First-principles data

the reaction Ta(CH3CH(CH2)CH3)Cl4* → Ta(CH3C(CH2)CH3)Cl4* + H* on Al-terminated Al3Ta(110); RPBE//rev-vdW-DF2 (remark: the barrier may be too low, as DFT didn't follow the whole path); transition-state energy relative to the adsorbed reactant 1.05 eV
amorphous SiO2 with 4.1 OH/nm², diethyl disulfide adsorbed, 1.45 nm² cell, gas at 10 Pa; transition-state theory on ωB97M-V//r2SCAN+rVV10 (remark: not checked against measurements; one patch of a glass that a learned potential made; the slab has a lower form); log10(equilibrium coverage) of the molecularly adsorbed species at 250 °C, as a fraction of sites and with reactions neglected -3.6
clean Cu(111) vs. amorphous TiO2 with 4.1 OH/nm², initial uptake of HfCl4 after the inhibitor trimethoxy(propyl)silane (100 Pa; a full layer wherever it stays), precursor at 10 Pa; transition-state theory on rev-vdW-DF2//r2SCAN+rVV10 (no better than guessing on published processes) (remark: this method missed its lab check on sticking probabilities; first steps on ideal surfaces, not a film's selectivity; one patch of a glass that a learned potential made; the limits are for a further step that takes 1 s or no time; this approach missed its lab check on selectivity; uptake on TiO2 is rough); lower estimate of log10 of the relative uptake rate, Cu(111) vs. TiO2, at T = 150 °C -7.4; lower estimate of log10 of the relative uptake rate, Cu(111) vs. TiO2, at T = 250 °C -8.2; upper bound on log10 of the uptake-rate ratio, Cu(111) to TiO2, at 150 °C 2.8; upper bound on log10 of the uptake-rate ratio, Cu(111) to TiO2, at 250 °C 3.3
amorphous oxide with a metal composition of In:Ga:Zn = 1:2:1, Zn atom (neighbours O at 1.92, 1.94, 2.05 and 2.23 Å; nearest metal Zn at 2.90 Å; 2.14 Å from the defect) at an O vacancy (charge +1; the missing O was bonded to 1 In, 1 Ga and 1 Zn; nearest metals Ga at 1.9 Å, In at 2.1 Å, Zn at 2.1 Å, Zn at 3.4 Å and Ga at 3.5 Å); LAK on r2SCAN geometries (remark: a learned potential made the glass; this form is never the stable one in HSE06); s-orbital spin population in the atom's PAW sphere 0.005 electrons; p contribution to the atom's net spin in its projector augmented-wave (PAW) sphere 0.006 electrons; d spin density integrated over the atom's PAW sphere 0.006 electrons
alpha-AlF3 (space group R-3c), interstitial Ni, in the growth that favours it most, with chemical potentials relative to the elements of 0 eV for Ni; r2SCAN with HSE06 band edges (remark: a lower state may be missing; not checked against measurements); ΔEf(q = +1) with the Fermi energy at the VBM -2.20 eV; ΔEf(q = 0) with the Fermi energy at the VBM 6.26 eV; ΔEf(q = -1) with the Fermi energy at the VBM 15.34 eV; ΔEf(q = -2) with the Fermi energy at the VBM 24.77 eV; energy of defect formation with the Fermi level at the gap centre 3.06 eV
gaseous W(NtBu), name: (tert-butylimido)tungsten; ωB97X-D3(BJ); Hirshfeld charge q(W) 0.10 e; NtBu Hirshfeld charge -0.11 e; Hirshfeld spin on W 2.10; net spin on the NC(CH₃)₃ ligand by Hirshfeld partitioning -0.10
anatase polymorph of TiO2 with 2 Ga and 1 W incorporated substitutionally at Ti sites for every 8 formula units, lowest arrangement found, stress-free, space group Cm, the ideal anatase cell's axes a ≤ b, single domain at 0 K and fixed strain; r2SCAN+rVV10 with PBEsol's Born charges and ε∞ (remark: this method missed its lab check); Tr(ε_static)/3 33.8; total (electronic + ionic) dielectric constant along a 38.4; static dielectric constant along b 42.0; total (ionic + electronic) dielectric constant in the c direction 21.1
3C-SiC (space group F-43m), vacancy of C, 3C polytype, charge +1, spin 1/2, about Cs symmetry, nucleus: Si with 4 C at 1.87 to 1.88 Å, 4.5 Å from the atom with the most spin, mean of 4 alike; r2SCAN on HSE06 geometries (remark: the isotropic part lacks core polarization); ²⁹Si Fermi contact term -11.7 MHz; axial component b of the ²⁹Si hyperfine tensor (A∥ = a + 2b) -0.56 MHz
diamond-cubic Ge (space group Fd-3m), Cr on Ge's site, in its lowest form at each charge; DFT-r2SCAN; relaxation volume in charge state 0 2.0 Å³; formation energy sensitivity to equibiaxial tensile strain in the (001) plane for the defect with charge 0, ∂E_form/∂ε -12 meV/%; strain coefficient of the formation energy for uniaxial stress along [110], tension positive, charge state q = 0 -6 meV/%
Mo(110) (clean surface), C atom (bonded to H and 2 C) of intact adsorbed Pt(MeCp)Me3, coverage 0.89 per nm²; RPBE ΔSCF on r2SCAN+rVV10 geometries (remark: its lab check passed, but had no case like this; partly dissociated, with a bond stretched by over 18%); carbon 1s electron binding energy below the Fermi level after calibration against a single experimental peak 283.72 eV
Pca2₁ HfO2 with 6.25% Ba on cation sites, compensated by vacancies on 3.12% of O sites, stress-free, one quasi-random Hf30Ba2O62 cell, single domain, axis 1 the long one and 3 along the polarization as counted from fluorite; r2SCAN+rVV10; electronic (clamped-ion) part of the piezoelectric coefficient e33 0.53 C/m²; internal-relaxation part of the piezoelectric stress coefficient e33 -2.01 C/m²; clamped-ion elastic constant C33 420 GPa
Si-N bond breaking by H2O (aqueous, Si3N4 cluster model Si(NH2)3-NHSiH3), 3 further explicit waters, in pure water, associative path; PBE0-D3(BJ)/SMD//B3LYP-D4 (remark: this method missed its lab check; the change with temperature is unreliable; ωB97M-V's Si-N barriers are far below those from measured etch rates); lg(k/s⁻¹) per bond from Eyring theory in pure H2O at 80 °C 1.0; lg(k/s⁻¹) per bond from Eyring theory in pure H2O at 160 °C 1.7
isolated neutral Ba–Re atom pair, lowest electronic state found, spin-unrestricted; scalar-relativistic r2SCAN; N↑ − N↓ at 1.6 Å separation 1; N↑ − N↓ at 1.8 Å separation 1; N↑ − N↓ at 2 Å separation 3; N↑ − N↓ at 2.2 Å separation 3; N↑ − N↓ at 2.4 Å separation 3
alpha-Al2O3 (space group #167), C_O-C_O, charge -2, C1 symmetry, atom: the defect's C with the longer distance to its nearest Al, with 4 Al and 1 C as neighbours; DFT-r2SCAN; ωE (stiffest axis, all other atoms clamped) 918 1/cm; Einstein-oscillator wavenumber ν̃_E for one atom vibrating along its second-stiffest axis in an otherwise rigid lattice 756 1/cm; Einstein wavenumber along the softest principal axis (all other atoms fixed) 496 1/cm
the gas-phase dissociative electron attachment e⁻ + WO2Me → W(O)Me + O⁻; r2SCAN-D4//ωB97X-D3(BJ) (remark: not checked against measurements); 0 K thermochemical limit for the reaction 6.18 eV
zinc-blende SiGe, point defect Si_i, an ordered alloy, charge -1, spin 1/2, about C1 symmetry, nucleus: Si with 1 Si at 2.37 Å and 3 Ge at 2.41 to 2.42 Å, 2.92 Å from the atom with the most spin; DFT-HSE06 (remark: the state is in doubt; probably depends on the cell's size; the isotropic part lacks core polarization); ²⁹Si Fermi contact term -124 MHz; axial component b of the ²⁹Si hyperfine tensor (A∥ = a + 2b) -2.79 MHz